Calculated properties

PBEsol predicts that spinel magnesium scandium sulfide has an energy of formation of -1.8 eV/atom.
PBE gives Ti3O2 (R-3c, rhombohedral) (remark: doubtful: it includes the strain energy of another functional's geometry) an energy of formation of -2.1 eV/atom.